First-principles data

We ran PET-OMat-S+D3(BJ) (machine-learned potential) on Ga₂SiTe (I-42d) and found that its C44 is 38.26 GPa, its max. Γ phonon freq. (computed cell) is 404.1 cm^-1, its Voigt-Reuss-Hill Poisson ratio ν_VRH is 0.264, its longitudinal acoustic velocity (polycrystalline average) is 4.388 km/s, its polycrystalline shear wave velocity is 2.486 km/s and its Debye temperature derived from elastic moduli is 278.9 K.
When Ru substituting for Nb (site 2 of 2) in NbSe2 (P63/mmc) (1 in 16) is calculated with HSE06+D3(BJ) (remark: doubtful: the cells may differ in a second way, such as a distortion that only some of them made, so their differences needn't come from the stated change), the DOS near E_F (about ±0.4 eV) is 0.364 states/eV per atom.
We ran HSE06 hybrid DFT on the (110) Ti₄TaRu₃Al₂ surface (P4mm) (film thickness 6.4 Å) and found that its work function φ is 4.6 eV.
We ran r2SCAN+SOC on a V_{Ru}[0] center in ScRu₂P₂ (I4/mmm) (25-atom cell, μ_i = μ_i(pure element)) (remark: doubtful: it includes the strain energy of another functional's geometry) and found that its defect formation energy is 1.5 eV.